- rhombohedral ordered In0.5Ga0.25Al0.25P (space group R3m): GW (G₀W₀@PBE) calculated smallest direct gap 1.641 eV
- cubic Sr2AlBiO6 (space group Fm-3m): DFT (r2SCAN) atomic volume 12.6 Å3/atom
- MgPbO2 (space group P4mm): rev-vdW-DF2 hole effective mass (harmonic mean over directions) 1.371 m₀
- fct CoPt, spins alternating (001) planes: rSCAN (remark: doubtful: it includes the strain energy of another functional's geometry) relative energy (reference: run with ferromagnetic initial moments) 26.72 meV per Co atom
- hexagonal La2O2S, -2.4% uniaxial strain along [0001]: DFT (PBEsol) avg. transverse strain ε_T 0.725 %
- Ba2BiNbO6 (space group P4/mmm): DFT (PBE) (remark: doubtful: it includes the strain energy of another functional's geometry) enthalpy of formation -2.40 eV atom⁻¹
- Ba4Hf3ZrS12 (space group P-1), -2% uniaxial strain along [001]: DFT (PBEsol) atomic volume 23.7 Å3/atom
- trigonal AlB3N4 (space group P3m1), +2% biaxial strain in the (11-20) plane: GFN1-xTB (tight binding) calculated smallest direct gap 0.727 eV